| Crystal | Symmetry | System | Method | Remark | Result |
|---|---|---|---|---|---|
| W segregated at the Σ9 (221)[1-10] symmetric tilt grain boundary in fcc Cu | - | 0.77 nm² per solute atom | RPBE | the same calculation in r2SCAN missed its lab check | E_seg at the most favorable segregation site, relative to a substitutional site in bulk Cu (negative if bound) -0.14 eV |
| splitting of surface-bound SiHF3 into surface-bound SiF3 and one hydrogen adatom on the nickel/silicon-terminated (010) face of NiSi (b the shortest axis, c the longest) | - | - | harmonic transition-state theory on r2SCAN+rVV10//rev-vdW-DF2 | the same calculation in rev-vdW-DF2 missed its lab check on barriers | lg(k_fwd/s⁻¹) at 200 °C 12.9; lg(k_fwd/s⁻¹) at 300 °C 12.9; lg(k_fwd/s⁻¹) at 400 °C 12.9; log₁₀(k_−1/s⁻¹), reverse step, per site with θ = 1 for each reacting adsorbate, T = 300 °C 5.8; log10 of the fraction of gas-phase collisions with the surface that lead to reaction at 300 °C 0.0 |
| unpassivated (100) surface of germanium with p(2×2)-ordered asymmetric dimers | - | etch step ClF3(g) → ClF2 (on 1 Ge) + F (on 1 Ge) (ClF3 breaking its Cl-F bond), lateral cell size: 1.28 nm² | r2SCAN+rVV10 | - | vibrational zero-point correction to the product energy with respect to the infinitely separated reactants 0.00 eV |
| Ru (0001), bare | - | reaction [C4H7O]* + HfCp(NMe2)3 → NMe2* + [C4H7O]Hf(C5H5)(NMe2)2* (HfCp(NMe2)3 = (cyclopentadienyl)tris(dimethylamido)hafnium) at a full inhibitor layer of butanal (bound by butanal → C4H7O* + ½ H2; 3.8 per nm²), less one molecule per cell,, 1.57 nm² periodic slab model | rev-vdW-DF2//r2SCAN+rVV10 | not checked against measurements | ΔE_r for forming the adsorbed products from the non-interacting reactants -1.11 eV |
| LaRh | #63 | crystal structure from r2SCAN, cell edges a, c, b in order of increasing length | hybrid DFT (HSE06) | - | ballistic conductance per unit area across the (001) plane 0.298 ×10¹⁵ S/m²; ballistic conductance per unit area across the (100) plane 0.248 ×10¹⁵ S/m²; ballistic conductance per unit area across the (010) plane 0.192 ×10¹⁵ S/m²; ballistic conductance per unit area across the (110) plane 0.245 ×10¹⁵ S/m²; ballistic conductance per unit area across the (101) plane 0.271 ×10¹⁵ S/m²; ballistic conductance per unit area across the (011) plane 0.294 ×10¹⁵ S/m² |
| ferroelectric LiNbO3 | R3c | interstitial W, with the pure elements as reservoirs | rev-vdW-DF2 with HSE06 band edges | a lower state may be missing; an unsure finite-size correction; the guest may have taken a host atom's site; not checked against measurements | energy of defect formation with the Fermi level at the gap centre -3.43 eV; equilibrium charge state for a mid-gap Fermi level 6 e |
| isolated neutral Na–Pd atom pair | - | lab energies for Na on stationary Pd, classical scattering off the repulsive wall of the lowest electronic state found | scalar-relativistic r2SCAN | not checked against measurements | nuclear stopping cross section at 122 eV 121 eV Å²; nuclear stopping cross section at 365 eV 215 eV Å²; nuclear stopping cross section at 1216 eV 355 eV Å²; nuclear stopping cross section at 3648 eV 505 eV Å² |
| amorphous SiO2 with 4.1×10¹⁴ OH/cm² | - | reaction [C11H19O2]* + Hf(NMe2)4 → NMe2* + [C11H19O2]Hf(NMe2)3* (Hf(NMe2)4 = tetrakis(dimethylamido)hafnium) at a full inhibitor layer of 2,2,6,6-tetramethyl-3,5-heptanedione (enol) (bound by Hthd + OH* → C11H19O2* + H2O; 1.4 per nm²), less one molecule per cell,, supercell area 1.45 nm², p_gas = 10 Pa | transition-state theory on ωB97M-V//r2SCAN+rVV10 | not checked against measurements; from a constrained structure, not a true saddle; one patch of a glass that a learned potential made; the slab has a lower form; with estimated vibrations | log10 of the first-order rate constant for reaction of the adsorbed species, in s⁻¹, at 250 °C -5.7 |
| Mg at the Cu(111)/TaN(0001) coincidence interface with N-terminated WC-type TaN | - | on the highest-compression Cu site, 1 solute per 0.66 nm², 4:3 surface-cell ratio, 30° in-plane rotation, TaN under -0.6% and -0.6% strain | DFT (r2SCAN) | not checked against measurements; an idealized interface, with no sites tried inside the TaN | ΔE_seg (bulk Cu substitutional reference, negative = exothermic segregation) -0.15 eV |
| Mo(NMe2)4 adsorbed on bare W(110) | - | associative (non-dissociative) adsorption at 0.88 nm⁻² | r2SCAN+rVV10 | this method missed its lab check; partly dissociated, with a bond stretched by over 18%; at best metastable, as a reacted form is lower in r2SCAN+rVV10 | adsorption energy (negative if bound) -4.86 eV |
| vapor-phase conversion of Ir(CH2CHCH2)(CO)2 into IrH2(CH2CHCH2)(CO)2 via H2 oxidative addition | - | - | CCSD(T)//ωB97X-D3(BJ) | the same calculation in ωB97M-V missed its lab check on transition metals' reaction enthalpies | enthalpy change from reactants to products at 298 K -35.8 kJ mol⁻¹ |
| fluorite-type yttrium dihydride | - | after r2SCAN structural relaxation | hybrid DFT (HSE06) | - | ⟨v_F⟩ 7.96 ×10⁵ m/s |
| N(CH3)2* → CH3NCH2* + H* on the Si-terminated tetragonal MoSi2(112) surface | - | - | harmonic transition-state theory on optB88-vdW//rev-vdW-DF2 | the same calculation in rev-vdW-DF2 missed its lab check on barriers | lg(k_fwd/s⁻¹) at 200 °C 1.2; lg(k_fwd/s⁻¹) at 300 °C 3.1; lg(k_fwd/s⁻¹) at 400 °C 4.5; log₁₀(k_−1/s⁻¹), reverse step, per site with θ = 1 for each reacting adsorbate, T = 300 °C 6.2 |
| SiGe (F-43m) with C on 3.12% of the Si sites (7.3×10²⁰ cm⁻³) | - | ordered alloy, periodic array of neutral dopants, at the undoped r2SCAN lattice, no spin-orbit coupling | DFT (r2SCAN) | not checked against measurements | calculated undoped host band gap 0.774 eV |
| *MoCl4 → *MoCl3 + *Cl on C2H5*-precovered Mo(110), 3.6 C2H5* nm⁻² | - | periodic surface cell of 1.12 square nanometres | harmonic transition-state theory on RPBE//rev-vdW-DF2 | may be too fast, as any rise to the separated fragments isn't counted; further bonds break past the saddle | log10(s_r) at 300 °C, with s_r the reactive sticking coefficient without blocking by the layer 0.0 |
| amorphous HfO2 with 6.7×10¹⁴ OH/cm² | - | reaction C2F3O2* + H* → CF3COOH at a full inhibitor layer of CF3COOH (bound by CF3COOH + OH* → C2O2F3* + H2O; 4.2 per nm²), 1.19 nm² periodic slab model | transition-state theory on rev-vdW-DF2//r2SCAN+rVV10 | r2SCAN+rVV10 missed its lab check on layers' densities and losses; an upper limit; one patch of a glass that a learned potential made; the loss may only thin the layer | log₁₀ of the net reaction rate per surface site (s⁻¹) at 150 °C, side reactions ignored -4.8; log₁₀ of the net reaction rate per surface site (s⁻¹) at 250 °C, side reactions ignored -1.5; log₁₀ of the net reaction rate per surface site (s⁻¹) at 350 °C, side reactions ignored 0.8; log₁₀ of the net reaction rate per surface site (s⁻¹) at 450 °C, side reactions ignored 2.4 |